Q: What does r²SCAN give for an O atom (bonded to 1 In, 1 Ga and 1 Zn; 3.60 Å from the defect) at an O vacancy holding one H (charge -1; as H on metal; the missing O was bonded to 1 In, 2 Ga and 1 Zn; nearest metals Zn at 1.8 Å, Ga at 2.2 Å, Ga at 2.4 Å, In at 2.5 Å and Ga at 2.9 Å) in amorphous InGaZnO4 (remark: not checked against measurements; a learned potential made the glass; it may ionize in a larger cell; metals trap two of the electrons, and in HSE06 such forms are almost never as stable as charge +1; includes a lasting rearrangement of the glass; without the cell's charged background, about 0.2 eV higher per unit of positive charge; with the core hole its sign may differ)?
A: The initial-state O 1s binding energy relative to the average for oxygen in the defect-free film is -0.14 eV and the ΔE_B(O 1s, initial state) with respect to the same site in the defect-free cell is 0.07 eV.